Relaxed structures from a DFT study of these cases:
- Mo(CO)6 adsorbed on a full inhibitor layer of thiophene (bound by thiophene → C4H3S* + ½ H2; 3.9 per nm²) on bare TiN(100)
- the reaction [C4H3S]* + Mo(CO)6 → [C4H3S]Mo(CO)5* + CO at a full inhibitor layer of thiophene (bound by thiophene → C4H3S* + ½ H2; 3.9 per nm²) on bare TiN(100)
- the reaction Mo(CO)6 → Mo(CO)5* + CO* at a full inhibitor layer of thiophene (bound by thiophene → C4H3S* + ½ H2; 3.9 per nm²) on bare TiN(100)
- Mo(CO)6 adsorbed on a full inhibitor layer of thiophene (bound by thiophene → C4H3S* + ½ H2; 3.9 per nm²), less one molecule per cell, on bare TiN(100)
- the reaction Mo(CO)6 → Mo(CO)5* + CO* at a full inhibitor layer of thiophene (bound by thiophene → C4H3S* + ½ H2; 3.9 per nm²), less one molecule per cell, on bare TiN(100)
- the reaction [C4H3S]* + Mo(CO)6 → [C4H3S]Mo(CO)5* + CO at a full inhibitor layer of thiophene (bound by thiophene → C4H3S* + ½ H2; 3.9 per nm²), less one molecule per cell, on bare TiN(100)

They can include metastable forms and reference structures, such as a clean host or a free molecule. Learned potentials proposed many of the starting structures, and made any amorphous part.

A slab (C30H18MoN80O6S6Ti80), relaxed in r2SCAN+rVV10 with the first 80 atoms held:
221
Lattice="13.3585 0 0 0 13.3585 0 0 0 27.5" pbc="T T F"
N 0 0 6
N 6.679 0 6
Ti 4.676 0.668 6
Ti 11.355 0.668 6
N 2.672 1.336 6
N 9.351 1.336 6
Ti 0.668 2.004 6
Ti 7.347 2.004 6
N 5.343 2.672 6
N 12.023 2.672 6
Ti 3.34 3.34 6
Ti 10.019 3.34 6
N 1.336 4.008 6
N 8.015 4.008 6
Ti 6.011 4.676 6
Ti 12.691 4.676 6
N 4.008 5.343 6
N 10.687 5.343 6
Ti 2.004 6.011 6
Ti 8.683 6.011 6
N 0 6.679 6
N 6.679 6.679 6
Ti 4.676 7.347 6
Ti 11.355 7.347 6
N 2.672 8.015 6
N 9.351 8.015 6
Ti 0.668 8.683 6
Ti 7.347 8.683 6
N 5.343 9.351 6
N 12.023 9.351 6
Ti 3.34 10.019 6
Ti 10.019 10.019 6
N 1.336 10.687 6
N 8.015 10.687 6
Ti 6.011 11.355 6
Ti 12.691 11.355 6
N 4.008 12.023 6
N 10.687 12.023 6
Ti 2.004 12.691 6
Ti 8.683 12.691 6
Ti 0 0 8.112
Ti 6.679 0 8.112
N 4.676 0.668 8.112
N 11.355 0.668 8.112
Ti 2.672 1.336 8.112
Ti 9.351 1.336 8.112
N 0.668 2.004 8.112
N 7.347 2.004 8.112
Ti 5.343 2.672 8.112
Ti 12.023 2.672 8.112
N 3.34 3.34 8.112
N 10.019 3.34 8.112
Ti 1.336 4.008 8.112
Ti 8.015 4.008 8.112
N 6.011 4.676 8.112
N 12.691 4.676 8.112
Ti 4.008 5.343 8.112
Ti 10.687 5.343 8.112
N 2.004 6.011 8.112
N 8.683 6.011 8.112
Ti 0 6.679 8.112
Ti 6.679 6.679 8.112
N 4.676 7.347 8.112
N 11.355 7.347 8.112
Ti 2.672 8.015 8.112
Ti 9.351 8.015 8.112
N 0.668 8.683 8.112
N 7.347 8.683 8.112
Ti 5.343 9.351 8.112
Ti 12.023 9.351 8.112
N 3.34 10.019 8.112
N 10.019 10.019 8.112
Ti 1.336 10.687 8.112
Ti 8.015 10.687 8.112
N 6.011 11.355 8.112
N 12.691 11.355 8.112
Ti 4.008 12.023 8.112
Ti 10.687 12.023 8.112
N 2.004 12.691 8.112
N 8.683 12.691 8.112
N 0 0.005 10.245
Ti 4.675 0.684 10.223
Ti 11.362 0.665 10.229
N 2.673 1.335 10.248
N 9.352 1.34 10.247
Ti 0.674 1.99 10.238
Ti 7.345 2.021 10.237
N 5.345 2.672 10.246
Ti 3.349 3.325 10.232
Ti 9.998 3.317 10.249
N 1.339 4.004 10.247
N 8.018 4.009 10.247
Ti 6.026 4.668 10.231
Ti 12.697 4.698 10.234
N 4.01 5.35 10.249
Ti 1.98 6.016 10.217
Ti 8.659 6.011 10.245
N 0.001 6.681 10.245
Ti 11.377 7.334 10.235
Ti 4.717 7.365 10.236
N 2.674 8.014 10.248
N 9.35 8.012 10.244
Ti 0.643 8.675 10.241
Ti 7.316 8.665 10.225
N 5.339 9.351 10.247
N 12.02 9.357 10.24
Ti 3.351 10.014 10.217
Ti 10.027 10.014 10.235
N 1.337 10.686 10.246
N 8.02 10.687 10.248
Ti 6.005 11.322 10.223
Ti 12.7 11.377 10.219
N 4.005 12.026 10.249
N 10.686 12.023 10.244
Ti 1.989 12.706 10.239
Ti 8.694 12.731 10.221
N 6.678 13.356 10.245
N 12.023 2.677 10.252
N 10.678 5.337 10.25
N 6.68 6.671 10.259
Ti 6.68 0.012 12.239
Ti 12.02 2.661 12.246
Ti 4.02 5.346 12.237
Ti 2.664 8.019 12.243
Ti 9.352 8.02 12.229
Ti 8.016 10.686 12.238
Ti 10.689 12.025 12.245
N 4.681 0.634 12.283
N 11.369 0.665 12.339
Ti 2.674 1.332 12.302
N 3.335 3.36 12.325
Ti 1.331 4.026 12.288
Ti 8.01 3.988 12.304
N 5.987 4.658 12.294
N 12.682 4.668 12.329
Ti 10.698 5.338 12.287
N 2.043 6.016 12.278
N 8.696 6.02 12.324
Ti 12.026 9.357 12.282
N 3.303 10.028 12.277
Ti 1.332 10.698 12.278
N 12.677 11.344 12.282
N 6.031 11.365 12.32
Ti 4.021 12.009 12.268
N 2.02 12.693 12.332
N 8.679 12.679 12.328
N 0.665 2.013 12.371
N 7.333 1.999 12.354
Ti 5.335 2.678 12.446
N 10.026 3.334 12.386
Ti 13.347 6.698 12.414
N 4.67 7.348 12.388
N 11.35 7.356 12.364
N 0.676 8.69 12.364
N 7.351 8.685 12.37
Ti 5.344 9.351 12.439
N 10.01 10.024 12.381
Ti 0.008 0.017 12.452
Ti 9.353 1.331 12.462
Ti 6.688 6.7 12.491
C 4.97 2.291 14.538
C 0.458 6.404 14.528
C 4.895 9.745 14.504
C 9.345 1.134 14.604
O 10.769 5.527 14.636
C 6.834 6.22 14.621
O 12.101 9.454 14.573
C 0.084 12.929 14.556
S 3.294 1.993 14.91
S 0.779 4.735 14.927
S 7.773 4.785 14.86
S 1.248 11.712 14.987
S 5.048 11.356 15.132
H 3.832 8.001 15.198
S 8.875 12.995 15.337
H 10.032 3.014 15.428
C 10.596 6.339 15.435
C 1.205 7.168 15.399
H 1.208 8.254 15.354
C 11.561 8.896 15.427
C 4.114 9.03 15.386
O 8.005 9.414 15.398
C 5.712 1.715 15.544
H 6.797 1.732 15.542
H 11.75 0.41 15.605
C 9.689 2.003 15.624
C 12.572 13.063 15.616
C 6.169 6.438 15.814
C 8.822 8.77 15.866
H 5.539 7.3 15.969
C 1.935 5.09 16.16
C 3.611 1.087 16.339
C 2.022 6.44 16.319
C 7.218 4.453 16.447
C 0.53 11.361 16.514
C 4.959 1.068 16.567
C 3.708 9.738 16.551
C 4.134 11.035 16.553
H 2.422 4.309 16.723
C 12.826 12.198 16.72
C 6.382 5.464 16.829
Mo 10.459 7.878 16.762
C 9.13 0.177 16.944
H 2.807 0.69 16.941
C 9.57 1.475 16.938
H 7.567 3.599 17.005
H 2.648 6.899 17.075
H 0.965 10.643 17.191
H 3.971 11.793 17.302
H 5.409 0.6 17.435
H 3.128 9.304 17.358
H 12.251 12.213 17.638
H 9.807 2.027 17.84
H 5.945 5.519 17.819
C 12.115 7.156 17.754
H 8.952 12.895 17.795
C 10.461 9.497 18.04
C 9.278 6.81 18.108
O 12.999 6.777 18.365
O 10.474 10.402 18.735
O 8.691 6.258 18.912

A slab (C30H18MoN80O6S6Ti80), relaxed in r2SCAN+rVV10 with the first 80 atoms held:
221
Lattice="13.3585 0 0 0 13.3585 0 0 0 27.5" pbc="T T F"
N 0 0 6
N 6.679 0 6
Ti 4.676 0.668 6
Ti 11.355 0.668 6
N 2.672 1.336 6
N 9.351 1.336 6
Ti 0.668 2.004 6
Ti 7.347 2.004 6
N 5.343 2.672 6
N 12.023 2.672 6
Ti 3.34 3.34 6
Ti 10.019 3.34 6
N 1.336 4.008 6
N 8.015 4.008 6
Ti 6.011 4.676 6
Ti 12.691 4.676 6
N 4.008 5.343 6
N 10.687 5.343 6
Ti 2.004 6.011 6
Ti 8.683 6.011 6
N 0 6.679 6
N 6.679 6.679 6
Ti 4.676 7.347 6
Ti 11.355 7.347 6
N 2.672 8.015 6
N 9.351 8.015 6
Ti 0.668 8.683 6
Ti 7.347 8.683 6
N 5.343 9.351 6
N 12.023 9.351 6
Ti 3.34 10.019 6
Ti 10.019 10.019 6
N 1.336 10.687 6
N 8.015 10.687 6
Ti 6.011 11.355 6
Ti 12.691 11.355 6
N 4.008 12.023 6
N 10.687 12.023 6
Ti 2.004 12.691 6
Ti 8.683 12.691 6
Ti 0 0 8.112
Ti 6.679 0 8.112
N 4.676 0.668 8.112
N 11.355 0.668 8.112
Ti 2.672 1.336 8.112
Ti 9.351 1.336 8.112
N 0.668 2.004 8.112
N 7.347 2.004 8.112
Ti 5.343 2.672 8.112
Ti 12.023 2.672 8.112
N 3.34 3.34 8.112
N 10.019 3.34 8.112
Ti 1.336 4.008 8.112
Ti 8.015 4.008 8.112
N 6.011 4.676 8.112
N 12.691 4.676 8.112
Ti 4.008 5.343 8.112
Ti 10.687 5.343 8.112
N 2.004 6.011 8.112
N 8.683 6.011 8.112
Ti 0 6.679 8.112
Ti 6.679 6.679 8.112
N 4.676 7.347 8.112
N 11.355 7.347 8.112
Ti 2.672 8.015 8.112
Ti 9.351 8.015 8.112
N 0.668 8.683 8.112
N 7.347 8.683 8.112
Ti 5.343 9.351 8.112
Ti 12.023 9.351 8.112
N 3.34 10.019 8.112
N 10.019 10.019 8.112
Ti 1.336 10.687 8.112
Ti 8.015 10.687 8.112
N 6.011 11.355 8.112
N 12.691 11.355 8.112
Ti 4.008 12.023 8.112
Ti 10.687 12.023 8.112
N 2.004 12.691 8.112
N 8.683 12.691 8.112
N 13.357 0.004 10.245
Ti 4.671 0.68 10.226
Ti 11.358 0.667 10.229
N 2.671 1.334 10.246
N 9.351 1.341 10.241
Ti 0.672 1.988 10.238
Ti 7.343 2.011 10.227
N 5.347 2.672 10.245
Ti 3.355 3.32 10.227
Ti 10.015 3.331 10.249
N 1.337 4.002 10.245
Ti 6.019 4.673 10.223
N 4.009 5.348 10.24
N 10.679 5.339 10.223
Ti 1.981 6.013 10.211
N 6.684 6.673 10.249
Ti 11.374 7.32 10.246
Ti 4.715 7.366 10.233
Ti 0.642 8.674 10.24
Ti 7.318 8.672 10.233
N 5.339 9.351 10.248
Ti 3.351 10.017 10.225
Ti 10.017 10.014 10.237
N 1.336 10.684 10.249
N 8.019 10.688 10.239
Ti 6.011 11.321 10.23
Ti 12.701 11.377 10.226
N 10.686 12.022 10.245
Ti 1.987 12.702 10.24
Ti 8.692 12.72 10.23
N 6.676 13.354 10.245
N 12.025 2.678 10.256
N 8.02 4.011 10.252
Ti 12.681 4.705 10.254
Ti 8.681 6.018 10.252
N 0.002 6.68 10.25
N 2.674 8.015 10.251
N 9.352 8.014 10.251
N 12.018 9.355 10.252
N 4.004 12.024 10.251
Ti 6.678 0.016 12.239
Ti 4.02 5.345 12.221
Ti 2.666 8.017 12.248
Ti 9.349 8.018 12.243
Ti 10.694 12.027 12.243
N 4.682 0.636 12.287
N 11.363 0.668 12.344
Ti 2.677 1.33 12.3
N 7.331 2.01 12.34
Ti 12.02 2.658 12.252
N 3.339 3.359 12.317
Ti 1.337 4.023 12.287
Ti 8.008 4.005 12.255
N 6.003 4.659 12.32
N 12.709 4.661 12.336
Ti 10.702 5.347 12.345
N 2.05 6.015 12.258
N 8.682 6.016 12.345
Ti 12.019 9.34 12.303
N 3.308 10.019 12.296
Ti 1.322 10.693 12.282
Ti 8.008 10.699 12.278
N 12.674 11.346 12.304
N 6.019 11.367 12.306
Ti 4.013 12.007 12.283
N 2.016 12.69 12.332
N 8.683 12.693 12.347
N 0.666 2.014 12.367
N 10.012 3.328 12.355
Ti 13.357 6.695 12.431
N 4.667 7.343 12.378
N 11.357 7.366 12.358
N 0.672 8.69 12.371
N 7.352 8.678 12.36
Ti 5.345 9.335 12.45
N 10.016 10.025 12.352
Ti 0.011 0.021 12.468
Ti 9.346 1.338 12.472
Ti 5.342 2.683 12.45
Ti 6.697 6.686 12.46
C 10.945 5.321 14.51
C 0.55 6.417 14.519
C 5.03 9.713 14.545
O 7.964 10.663 14.504
C 9.305 1.383 14.604
C 4.966 2.324 14.551
C 6.746 6.34 14.619
O 11.804 9.245 14.647
C 0.129 13.047 14.578
S 3.287 1.993 14.886
S 0.943 4.766 14.91
H 4.875 5.323 15.005
S 4.841 11.387 14.986
S 1.15 11.709 14.99
H 9.361 3.485 15.124
C 8.385 9.879 15.245
C 10.899 8.896 15.289
C 5.848 5.627 15.381
C 1.259 7.215 15.392
H 1.204 8.3 15.36
C 9.342 2.46 15.474
C 5.693 1.798 15.597
H 6.775 1.858 15.638
O 11.181 5.269 15.62
S 8.197 6.433 15.583
H 4.571 7.873 15.57
C 4.558 8.956 15.594
S 9.227 13.308 15.559
C 12.779 0.029 15.713
H 12.066 0.846 15.733
C 2.078 5.165 16.148
C 3.584 1.122 16.34
C 2.098 6.518 16.316
Mo 9.305 8.632 16.485
C 4.111 11.05 16.509
C 4.924 1.146 16.609
C 0.573 11.566 16.603
H 2.578 4.4 16.722
C 6.272 5.234 16.685
C 4.057 9.7 16.702
C 13.035 12.57 16.85
H 2.769 0.718 16.924
C 9.328 2.127 16.852
C 7.543 5.623 16.965
C 9.277 0.773 17.06
H 2.69 7.004 17.082
H 3.826 11.839 17.184
H 0.965 10.823 17.281
H 5.66 4.653 17.364
H 5.358 0.707 17.499
C 9.98 10.187 17.492
H 3.697 9.255 17.622
H 9.353 2.853 17.655
C 10.416 7.374 17.72
C 7.668 8.677 17.775
H 12.571 12.722 17.816
H 8.13 5.462 17.856
H 9.265 0.235 17.996
O 10.33 11.085 18.118
O 11.055 6.729 18.408
O 6.792 8.791 18.492

A slab (C29H18MoN80O5S6Ti80), relaxed in r2SCAN+rVV10 with the first 80 atoms held:
219
Lattice="13.3585 0 0 0 13.3585 0 0 0 27.5" pbc="T T F"
N 0 0 6
N 6.679 0 6
Ti 4.676 0.668 6
Ti 11.355 0.668 6
N 2.672 1.336 6
N 9.351 1.336 6
Ti 0.668 2.004 6
Ti 7.347 2.004 6
N 5.343 2.672 6
N 12.023 2.672 6
Ti 3.34 3.34 6
Ti 10.019 3.34 6
N 1.336 4.008 6
N 8.015 4.008 6
Ti 6.011 4.676 6
Ti 12.691 4.676 6
N 4.008 5.343 6
N 10.687 5.343 6
Ti 2.004 6.011 6
Ti 8.683 6.011 6
N 0 6.679 6
N 6.679 6.679 6
Ti 4.676 7.347 6
Ti 11.355 7.347 6
N 2.672 8.015 6
N 9.351 8.015 6
Ti 0.668 8.683 6
Ti 7.347 8.683 6
N 5.343 9.351 6
N 12.023 9.351 6
Ti 3.34 10.019 6
Ti 10.019 10.019 6
N 1.336 10.687 6
N 8.015 10.687 6
Ti 6.011 11.355 6
Ti 12.691 11.355 6
N 4.008 12.023 6
N 10.687 12.023 6
Ti 2.004 12.691 6
Ti 8.683 12.691 6
Ti 0 0 8.112
Ti 6.679 0 8.112
N 4.676 0.668 8.112
N 11.355 0.668 8.112
Ti 2.672 1.336 8.112
Ti 9.351 1.336 8.112
N 0.668 2.004 8.112
N 7.347 2.004 8.112
Ti 5.343 2.672 8.112
Ti 12.023 2.672 8.112
N 3.34 3.34 8.112
N 10.019 3.34 8.112
Ti 1.336 4.008 8.112
Ti 8.015 4.008 8.112
N 6.011 4.676 8.112
N 12.691 4.676 8.112
Ti 4.008 5.343 8.112
Ti 10.687 5.343 8.112
N 2.004 6.011 8.112
N 8.683 6.011 8.112
Ti 0 6.679 8.112
Ti 6.679 6.679 8.112
N 4.676 7.347 8.112
N 11.355 7.347 8.112
Ti 2.672 8.015 8.112
Ti 9.351 8.015 8.112
N 0.668 8.683 8.112
N 7.347 8.683 8.112
Ti 5.343 9.351 8.112
Ti 12.023 9.351 8.112
N 3.34 10.019 8.112
N 10.019 10.019 8.112
Ti 1.336 10.687 8.112
Ti 8.015 10.687 8.112
N 6.011 11.355 8.112
N 12.691 11.355 8.112
Ti 4.008 12.023 8.112
Ti 10.687 12.023 8.112
N 2.004 12.691 8.112
N 8.683 12.691 8.112
N 0.001 0.005 10.238
Ti 4.677 0.684 10.227
Ti 11.364 0.669 10.226
N 2.674 1.336 10.245
Ti 0.672 1.987 10.235
Ti 7.344 2.017 10.243
N 12.022 2.68 10.249
Ti 3.347 3.323 10.233
Ti 9.991 3.304 10.248
N 1.34 4.004 10.246
Ti 6.029 4.666 10.236
Ti 12.708 4.7 10.223
Ti 1.982 6.017 10.217
Ti 8.657 6.028 10.236
N -0.001 6.681 10.246
Ti 11.371 7.35 10.233
Ti 4.714 7.367 10.232
N 2.674 8.015 10.248
N 9.35 8.013 10.24
Ti 0.644 8.665 10.238
Ti 7.323 8.66 10.233
N 5.341 9.351 10.246
N 12.023 9.36 10.247
Ti 3.353 10.016 10.218
Ti 10.024 10.001 10.228
N 1.338 10.685 10.247
N 8.019 10.687 10.245
Ti 6.001 11.324 10.223
Ti 12.7 11.379 10.221
N 10.686 12.02 10.241
Ti 1.994 12.709 10.238
Ti 8.695 12.734 10.225
N 6.677 13.355 10.247
N 9.351 1.338 10.253
N 5.345 2.673 10.252
N 8.019 4.011 10.254
N 4.01 5.348 10.251
N 10.679 5.337 10.25
N 6.678 6.67 10.256
N 4.004 12.026 10.25
Ti 6.677 0.011 12.242
Ti 12.016 2.666 12.239
Ti 4.011 5.342 12.237
Ti 10.693 5.344 12.238
Ti 2.665 8.019 12.244
Ti 8.019 10.694 12.231
Ti 10.696 12.027 12.234
N 4.682 0.636 12.291
N 11.367 0.667 12.339
Ti 2.668 1.328 12.3
N 3.33 3.36 12.318
Ti 1.329 4.029 12.289
Ti 8.029 3.998 12.309
N 5.997 4.661 12.318
N 12.673 4.67 12.321
N 2.038 6.016 12.285
N 8.707 6.014 12.305
Ti 9.347 8.006 12.283
Ti 12.033 9.354 12.288
N 3.306 10.025 12.286
N 10.021 10.034 12.336
Ti 1.333 10.7 12.256
N 6.031 11.363 12.321
N 12.686 11.357 12.301
Ti 4.017 12.007 12.28
N 2.017 12.686 12.335
N 8.681 12.67 12.341
N 0.662 2.02 12.353
N 7.336 2 12.366
N 10.03 3.341 12.402
Ti 13.334 6.696 12.438
N 4.665 7.348 12.374
N 11.354 7.344 12.363
N 0.673 8.69 12.37
N 7.341 8.688 12.359
Ti 5.356 9.348 12.443
Ti 0.002 0.015 12.455
Ti 9.36 1.301 12.458
Ti 5.333 2.678 12.459
Ti 6.653 6.686 12.48
C 0.378 6.369 14.537
O 9.315 8.176 14.499
C 4.958 9.705 14.529
C 9.321 1.04 14.636
C 4.903 2.341 14.555
C 6.813 6.307 14.6
O 12.09 9.711 14.62
C 0.138 13.179 14.585
S 3.225 1.995 14.868
S 0.714 4.7 14.919
S 7.422 4.72 14.915
S 4.9 11.37 15.042
C 9.214 9.167 15.107
S 1.137 11.883 15.127
C 11.324 10.274 15.288
H 9.965 2.948 15.391
H 4.185 7.882 15.392
H 1.035 8.221 15.435
S 8.546 13.028 15.425
C 1.059 7.135 15.458
C 4.287 8.959 15.475
H 12.267 1.264 15.639
C 5.615 1.837 15.619
C 9.547 1.972 15.622
C 12.937 0.413 15.702
H 6.693 1.923 15.681
C 6.952 7.022 15.775
H 6.634 8.054 15.855
C 1.791 5.056 16.219
C 3.505 1.141 16.335
C 1.836 6.406 16.408
Mo 9.66 10.631 16.368
C 7.946 5.05 16.514
C 4.006 11.041 16.474
C 4.84 1.186 16.625
C 3.769 9.7 16.576
H 2.261 4.275 16.796
C 7.573 6.326 16.845
C 0.757 12.082 16.789
H 2.685 0.742 16.913
C 9.15 1.613 16.945
C 13.292 13.169 16.938
C 8.563 0.389 17.004
H 8.382 4.292 17.143
H 2.412 6.865 17.203
H 3.755 11.826 17.168
C 7.828 10.455 17.309
H 3.256 9.255 17.421
H 5.262 0.773 17.534
C 10.227 9.111 17.456
H 1.184 11.449 17.551
H 9.282 2.244 17.816
H 7.729 6.744 17.832
H 12.962 0.171 17.904
O 6.857 10.219 17.86
C 10.524 11.724 17.923
H 8.143 13.242 17.859
O 10.558 8.218 18.1
O 10.991 12.133 18.879
